DFT results

α-cristobalite SiO2(101) with 4.9 single silanols per nm², band of the C-H stretch of CH bonded to two C and Ru (5 modes per cell) at the reacting site after the step O-H* + RuCpEt(CO)2 → O-Ru(C5H5)(CO)2* + C2H6, 1.6 nm² cell; GGA-PBEsol (remark: not checked against measurements; the product may have lower forms); per-cell infrared absorption intensity for light polarized normal to the surface 10 km/mol